Formula	Space group	Theory	QSGW direct band gap [eV]
In2CdGeN4	I-42m	QSGW	1.79